First-principles data

With HSE06+D3(BJ), we obtain for S(Br) (next to 3 Mo) in trigonal WMoAs2Br2 [P3m1] (1 out of 8) a calculated widest gap near the Fermi level of 0.604 eV and a calculated gap between filled and empty levels of 0.000 eV.